{"compound": "LiBeSb", "space_group": "P6₃mc", "system": "electrons as charge carriers", "method": "HSE06 with spin–orbit coupling", "Seebeck coefficient at 600 K (doping 1e+18 per cm³) [μV/K]": -632, "Seebeck coefficient at 600 K (doping 1e+19 per cm³) [μV/K]": -435, "Seebeck coefficient at 600 K (doping 1e+20 per cm³) [μV/K]": -244, "Seebeck coefficient at 600 K (doping 1e+21 per cm³) [μV/K]": -103}
{"compound": "Ca₅ZnO₆", "space_group": "C2/m", "system": "electrons as charge carriers", "method": "HSE06 with spin–orbit coupling", "Seebeck coefficient at 600 K (doping 1e+18 per cm³) [μV/K]": -468, "Seebeck coefficient at 600 K (doping 1e+19 per cm³) [μV/K]": -274, "Seebeck coefficient at 600 K (doping 1e+20 per cm³) [μV/K]": -108}
{"compound": "RbLaO₂", "space_group": "R-3m", "system": "electrons as charge carriers", "method": "HSE06 with spin–orbit coupling", "Seebeck coefficient at 600 K (doping 1e+18 per cm³) [μV/K]": -632, "Seebeck coefficient at 600 K (doping 1e+19 per cm³) [μV/K]": -434, "Seebeck coefficient at 600 K (doping 1e+20 per cm³) [μV/K]": -241, "Seebeck coefficient at 600 K (doping 1e+21 per cm³) [μV/K]": -89}
{"compound": "NbOI2", "space_group": "C2", "system": "electrons", "method": "r2SCAN with spin–orbit coupling", "remark": "The undoped crystal's own electrons and holes change the coefficient by 10 μV/K or more up to 10¹⁸ per cm³ at 900 K, and the second set's often at heavier doping and lower temperature too. Those values hang on the gap, and on giving electrons and holes the same relaxation time. r2SCAN usually makes a gap too narrow. HSE06 gives these bands a gap of 1.61 eV", "Seebeck coefficient at 600 K (doping 1e+18 per cm³) [μV/K]": -668, "Seebeck coefficient at 600 K (doping 1e+19 per cm³) [μV/K]": -470, "Seebeck coefficient at 600 K (doping 1e+20 per cm³) [μV/K]": -273, "Seebeck coefficient at 600 K (doping 1e+21 per cm³) [μV/K]": -88}